We ran r2SCAN+rVV10 on a Be4CdTe5(312) slab (I-4) and found that its VBM depth below vacuum (semi-local functional) is 5.41 eV and its CBM depth below vacuum (semi-local functional) is 3.04 eV.